According to B3LYP-D4/C-PCM with 12 explicit outer waters, the [VO(NH$_{2}$OH)(H$_{2}$O)$_{4}$]2+ cation in aqueous media (octahedral, doublet, ligand bound by 1 O on N, protonated at amine N; ligand, in any protonation state: hydroxylamine) has a mean bond length from V to the ligand's O on N of 2.021 Å, an average V=O bond length of 1.586 Å, a d$_{avg}$(V–OH₂) of 2.110 Å, a H-bond count with outer waters (solute as donor) of 9 and a H-bond count with outer waters (solute as acceptor) of 3.